RPBE//r²SCAN+rVV10 gives the reaction AlCl3* → Al vacancy + AlCl3(g) at a top Al atom (originally bonded to 4 F and 2 O) on AlOF (amorphous) (on a reconstructed surface, cell area 1.39 nm²) (remark: not checked against measurements; a state may be metastable; one site of one small amorphous model) a desorption energy of the etch product of 1.62 eV.
HSE06 on r²SCAN geometries gives a Ga atom (bonded to 4 O; 3.32 Å from the defect) at interstitial H (charge +1; as a hydroxyl; nearest metals Ga at 2.5 Å, In at 2.7 Å, In at 2.7 Å, In at 2.8 Å and Zn at 3.1 Å) in low-density non-crystalline InGaZnO<sub>4</sub> (mass density 5.53 g/cm³) (remark: such values missed their lab check; a learned potential made the glass; the sign means little, as η is near 1) a quadrupole coupling C_Q of ⁷¹Ga of 17.0 MHz.
PBE0-D3(BJ)//ωB97X-D3(BJ) gives gaseous SiH2BrI (name: bromoiodosilane) (remark: not checked against measurements) an adiabatic electron affinity of 1.05 eV and an anion vertical detachment energy of 2.61 eV.
HSE predicts that oxygen vacancy near the a-HfO<sub>2</sub>/a-InGaZn<sub>4</sub>O<sub>7</sub> interface (interface 1, depth 0.6 Å into a-InGaZn<sub>4</sub>O<sub>7</sub>, CN(Ga) = 1, CN(Hf) = 1, CN(Zn) = 1) (remark: one site in one model; one charge is only metastable; the glass itself may hold the carrier; a nearby site is lower; a lower state of another sort isn't counted; includes a wider rearrangement of the stack; not converged with the cell's size; a lower structure may be missing; this method missed its lab check) has a transition level above valence band of amorphous InGaZn4O7 (+2/+1) of 3.43 eV, a transition level below conduction band of amorphous InGaZn4O7 (+2/+1) of -0.96 eV, a transition level above valence band of amorphous HfO2 (+2/+1) of 3.14 eV, a transition level below conduction band of amorphous HfO2 (+2/+1) of 2.42 eV, a transition level above valence band of amorphous InGaZn4O7 (+2/0) of 2.98 eV and a transition level below conduction band of amorphous InGaZn4O7 (+2/0) of -0.50 eV.
LAK on r²SCAN geometries predicts that a Ga atom (bonded to 4 O; 3.62 Å from the defect) at interstitial H (charge +1; as a hydroxyl; nearest metals Ga at 2.3 Å, Zn at 2.7 Å, In at 2.7 Å, Ga at 2.9 Å and In at 2.9 Å) in amorphous 1:3:2 indium-gallium-zinc oxide (remark: such values missed their lab check; a learned potential made the glass; the sign means little, as η is near 1) has a quadrupole coupling C_Q of ⁷¹Ga of 14.3 MHz.
DD-RSH-CAM predicts that a Fe<sub>Mg</sub> center in magnesium aluminium oxide spinel (remark: this method missed its lab check on levels) has an emission width at 300 K (hole capture at charge 0) of 0.84 eV.
r²SCAN gives interstitial B in TiAl3 [I4/mmm] (most stable site, B next to 5 Al and 1 Ti) a vibrational energy ħω of B in the fixed host (lowest of three modes) of 62 meV, a vibrational energy ħω of B in the fixed host (middle of three modes) of 62 meV and a vibrational energy ħω of B in the fixed host (highest of three modes) of 62 meV.
PBEsol ΔSCF on r²SCAN+rVV10 geometries gives a surface O atom (bonded to Hf, and to Hf of the adsorbate; accepting an H bond from O; level with the adsorbate-free surface's top heavy atom) beside the adsorbed product of the step O-H* + Hf(OiPr)4 → O-Hf(OiPr)3* + iPrOH on hydroxylated monoclinic HfO2(-111), with 2.3 terminal OH and 2.3 bridging OH per nm² (coverage 0.76 per nm²) (remark: its lab check passed, but had no case like this; the product may have lower forms) a core-level O 1s binding energy (from the vacuum level of the adsorbate-free surface, calibrated to one measured line) of 535.07 eV and a core-level O 1s binding-energy shift (relative to the substrate's own line) of -0.27 eV.
GGA-PBEsol predicts that hexagonal Laves phase Mg<sub>2</sub>Ca (r²SCAN geometry) has a mean Fermi velocity of 6.04 ×10⁵ m/s.
ωB97X-D3(BJ) gives gaseous TiHCl⁺ (doublet, cation of: chlorohydridotitanium) a Hirshfeld charge on the Ti atom of 1.06 e, a Hirshfeld charge on the H atom of -0.08 e, a Hirshfeld charge on the Cl atom of 0.01 e, a Hirshfeld spin population on the Ti atom of 1.04, a Hirshfeld spin population on the H atom of -0.02 and a Hirshfeld spin population on the Cl atom of -0.02.
r²SCAN+rVV10 predicts that the reaction N-W(NtBu)2(NMe2)* + NH3 → N-W(NtBu)2(NH2)* + HNMe2 (co-reactant's ligand exchange; following N-H* + W(NtBu)2(NMe2)2 → N-W(NtBu)2(NMe2)* + HNMe2; the grafted W is bonded to one NH of the surface) on β-Si<sub>3</sub>N<sub>4</sub>(0001) terminated with 6.0 NH<sub>2</sub> and 6.0 NH groups per nm² (lateral cell area of 1.50 nm²) has a length of the new W-N bond in the product of 1.95 Å and a length of the new H-N bond in the product of 1.03 Å.
PBEsol on rescaled r²SCAN geometries predicts that a free-standing 0.99 nm diameter [100] nanowire of niobium monophosphide (NbP) [I4<sub>1</sub>md, no. 109] (16 atoms per unit cell, composition Nb<sub>8</sub>P<sub>8</sub>, T = 300 K, transport along the wire axis) (remark: not checked against measurements) has a ballistic conductance of 3.74 G₀, a ballistic conductance per cross-sectional area of 0.383 ×10¹⁵ S/m², a ratio to the bulk's ballistic conductance per area of 5.94, a ratio to the bulk's conductivity (at the same constant relaxation time) of 2.40 and a share of the ballistic conductance in the majority spin channel of 56 %.
r²SCAN+rVV10 gives pseudomorphic Rh/Pd(111) (1-ML overlayer) (remark: the program warned about an electronic state; the slab's magnetism may be an artefact) a work function of 5.22 eV, a shortest distance from the first layer to substrate Pd of 2.69 Å, a Bader charge per atom of the first layer of 0.01 e, a magnitude of the top layer's Hirshfeld spin moment per atom of 1.29 μB and a top layer's d-band centre relative to the Fermi level of -1.74 eV.
PW6B95-D3(BJ)//ωB97X-D3(BJ) predicts that the homogeneous gas reaction AlCl3 + SiCl2 → Al(SiCl3)Cl2 (bond insertion) has a reaction enthalpy at 298 K of -87.1 kJ/mol.
RPBE + harmonic transition-state theory on rescaled rev-vdW-DF2 geometries and vibrations predicts that inward hopping of H at the Si termination of C54-TiSi<sub>2</sub>(111) (axes a < b < c, 1.5 H atoms/nm², from its most stable site up to 2.15 Å deep to that 2.15 to 4.3 Å deep, no tunneling) (remark: not checked against measurements; the clean surface is partly reconstructed) has a log10 of the rate constant in s⁻¹ (200 °C) of 8.5, a log10 of the rate constant in s⁻¹ (300 °C) of 9.4 and a log10 of the rate constant in s⁻¹ (400 °C) of 10.0.
HSE06 ΔSCF on r²SCAN+rVV10 geometries gives a C atom (bonded to 3 H and N; one of 2 alike) of intact adsorbed SiMe3(NMe2) on clean α-Al<sub>2</sub>O<sub>3</sub>(0001) (at a coverage of 0.73/nm²) (remark: not checked against measurements) a core-level C 1s binding-energy shift (relative to C bonded to 3 H and N in gaseous SiMe3(NMe2)) of -0.09 eV.
LAK + Boltzmann transport gives MnP-type NiSi(010) + 1 adsorbed H atom per cell (surface unit cell of area 114 Å²) (remark: the same calculation in r2SCAN missed its lab check on pure metals) a diffuseness 1 - p of electron scattering (share of drift momentum lost, 0 if specular) of 0.624, an added resistivity times thickness per surface of a thick film (averaged over current directions) of 13.57 μΩ cm nm, an added resistivity times thickness per surface of a thick film (current along [100]) of 9.87 μΩ cm nm, an added resistivity times thickness per surface of a thick film (current along [001]) of 17.28 μΩ cm nm, a diffuse-scattering cross-section per defect of 25.6 Å² and a rise in resistivity times thickness over the clean surface's, scaled to one defect per nm² of 5.56 μΩ cm nm.
r²SCAN gives polar orthorhombic (Pca21) ZrO2 with Y on 6.25% of the cation sites and compensating vacancies on 1.56% of the O sites ((001) film at -2% biaxial strain, one quasi-random Zr30Y2O63 cell, uniform polarization reversal with oxygen crossing the cation planes, through Pbcm) (remark: the same calculation in r2SCAN+rVV10 missed its lab check; real films switch at far lower fields) an intrinsic coercive field from the path's steepest slope (forward) of 16.4 MV/cm and an intrinsic coercive field from the path's steepest slope (backward) of 17.3 MV/cm.
ωB97M-V/C-PCM//B3LYP-D4 predicts that the reaction H<sub>2</sub>O<sub>2</sub> + GeH(GeH<sub>3</sub>)<sub>2</sub>(SiH<sub>3</sub>) → H<sub>2</sub>O + Ge(OH)(GeH<sub>3</sub>)<sub>2</sub>(SiH<sub>3</sub>) in aqueous solution (1 M in pure H2O, no dissociation, no explicit solvent waters) (remark: checked against only a few measurements) has a Gibbs energy of reaction at 25 °C of -338.1 kJ/mol.
ωB97M-V/SMD//B3LYP-D4 gives the silicon nitride wet-etch step in which water, aided by H<sub>3</sub>PO<sub>4</sub>, cleaves the Si-N bond of the model cluster Si(NH<sub>2</sub>)<sub>2</sub>(OH)-NHSiH<sub>3</sub> in aqueous solution (extra explicit waters: 3, etchant: 1 M, mechanism: associative) (remark: this method missed its lab check) a Gibbs energy of the reactant complex relative to the separated reactants (25 °C) of -6.7 kJ/mol, a Gibbs energy of the first intermediate relative to the separated reactants (adduct, 25 °C) of -41.3 kJ/mol, a Gibbs energy of the second transition state relative to the separated reactants (2 H transfers, 25 °C) of -24.1 kJ/mol, a Gibbs energy of the second intermediate relative to the separated reactants (adduct, 25 °C) of -60.5 kJ/mol, a Gibbs energy of the third transition state relative to the separated reactants (Si-O forms, 25 °C) of -27.0 kJ/mol and a Gibbs energy of the third intermediate relative to the separated reactants (adduct, 25 °C) of -36.8 kJ/mol.
HSE06 on r²SCAN+rVV10 geometries predicts that Sr-doped m-HfO<sub>2</sub> (P21/c), 9.38 cat% Sr, with 4.69% compensating O vacancies (fully relaxed, single Hf<sub>29</sub>Sr<sub>3</sub>O<sub>61</sub> SQS) (remark: not checked against measurements; the polar phase is strongly distorted) has an energy relative to the polar Pca21 phase of -69.1 meV per formula unit.
LC-ωPBE-D3(BJ)/SMD//B3LYP-D4 with no outer waters predicts that the aqueous conversion of [Fe(HP2O7)(OH)(H2O)3]⁻ (octahedral, sextet, ligand bound by 2 phosphoryl O, protonated at phosphoryl O) to [Fe(P2O7)(H2O)4]⁻ (octahedral, sextet, ligand bound by 2 phosphoryl O) (balanced by liquid water; ligand, in any protonation state: pyrophosphate) (remark: not checked against measurements) has a standard Gibbs energy change at 25 °C of 5.3 kJ/mol.
r²SCAN predicts that NiHf<sub>6</sub>Sb<sub>2</sub> [P-62m, no. 189] (r²SCAN geometry) has a ballistic conductance per area (across the (0001) plane) of 0.761 ×10¹⁵ S/m², a ballistic conductance per area (across the (10-10) plane) of 0.146 ×10¹⁵ S/m², a ballistic conductance per area (across the (11-20) plane) of 0.145 ×10¹⁵ S/m² and a ballistic conductance per area (across the (10-11) plane) of 0.672 ×10¹⁵ S/m².
HSE06-D3(BJ)//r²SCAN+rVV10 gives bis(cyclopentadienyl)dimethylhafnium adsorbed on Si(100)-(2×1):H with one H per dimer atom (slab cell with a surface area of 1.18 nm²) (remark: not checked against measurements) a molecular adsorption energy (negative if bound) of -0.69 eV.
HSE gives wurtzite GaN co-doped with Mg (16.7% of cation sites) and Ge (16.7% of cation sites) (fully relaxed, single Ga<sub>32</sub>Mg<sub>8</sub>Ge<sub>8</sub>N<sub>48</sub> SQS) (remark: this method missed its lab check) a calculated band gap (counting any defect levels) of 2.52 eV.
PBE0-D3(BJ) gives the gas-phase reaction WH2Cp2 → WH2Cp + Cp (remark: not checked against measurements; a ground state's spin is unsure) a reaction enthalpy at 298 K of 524.1 kJ/mol and a reaction entropy at 298 K and 1 bar of 245 J/(mol K).
rev-vdW-DF2 on r²SCAN+rVV10 geometries predicts that single Nb atom on suspended h-BN monolayer with a tetravacancy centred on one N whose 6 edge atoms are each terminated by one H (remark: the same calculation in r2SCAN+rVV10 missed its lab check) has an energy relative to the free atom (at the transition state for passing through) of -0.35 eV and an energy relative to an adatom on the pristine sheet (at the transition state for passing through) of 0.68 eV.
r²SCAN+rVV10 gives the reaction Mo(C6H6)2 → C12H11Mo* + H* (by C-H scission) at a full inhibitor layer of acetylacetone (enol) (bound by Hacac → C5H7O2* + ½ H2; 2.7 per nm²), less one molecule per cell, on bare W(110) surface (slab cell with a surface area of 1.48 nm²) (remark: not checked against measurements; a spectator ligand has slipped on or left its metal; other bonds change too) an activation barrier (from the adsorbed state) of 0.49 eV.
r²SCAN+rVV10 gives a T-phase (P42/nmc) Hf<sub>0.5</sub>Zr<sub>0.5</sub>O<sub>2</sub> (100) film with 8 layers of metal ions and vacuum on both sides (orientation given in the axes of a 3.6 × 3.6 × 5.2 Å cell, Hf planes alternating with Zr planes, 3 H<sub>2</sub>O per surface, in-plane cell area 37 Å²) (remark: not checked against measurements; it may have no barrier to the lower form; only metastable) a mean bond length of O bound to 3 cations (at the surface) of 2.11 Å, a mean Bader charge of O bound to 3 cations (at the surface) of -1.32 e, a mean bond length of OH bound to 1 cation (at the surface) of 2.05 Å, a mean Bader charge of OH bound to 1 cation (at the surface) of -0.69 e, a mean bond length of OH bound to 2 cations (at the surface) of 2.23 Å and a mean Bader charge of OH bound to 2 cations (at the surface) of -0.71 e.
HSE06-D3(BJ)//r²SCAN+rVV10 predicts that the etch reaction InF3(s) + H(Me2amd)(g) → InF2(Me2amd)(g) + HF(g) (Me2amd = N,N'-dimethylacetamidinate) of bulk solid InF<sub>3</sub> [R-3c] (remark: only r2SCAN+rVV10 has a lab check's verdict) has an overall reaction energy per atom removed of 2.52 eV.
B3LYP-D4/C-PCM predicts that H<sub>3</sub>PO<sub>4</sub>-facilitated water attack on cluster-modeled SiCN (Si(CH<sub>3</sub>)<sub>2</sub>(NH<sub>2</sub>)-NHSiH<sub>3</sub>) with Si-N bond rupture in an aqueous medium (extra explicit waters: 3, etchant: 1 M, mechanism: associative) (remark: this method missed its lab check; ωB97M-V's Si-N barriers are far below those from measured etch rates) has a Gibbs energy rise at 25 °C (between the two points that set ωB97M-V's barrier) of 50.1 kJ/mol.
scalar-relativistic CCSD(T) predicts that the K–Cu pair (neutral atoms, isolated) (ΔE = E<sub>pair</sub> − ΣE_atom, lowest electronic state identified) (remark: not checked against measurements) has an interaction energy (1.1 Å apart) of 46.52 eV, an interaction energy (1.2 Å apart) of 29.87 eV, an interaction energy (1.3 Å apart) of 19.06 eV, an interaction energy (1.4 Å apart) of 12.11 eV, an interaction energy (1.5 Å apart) of 7.678 eV and an interaction energy (1.6 Å apart) of 4.828 eV.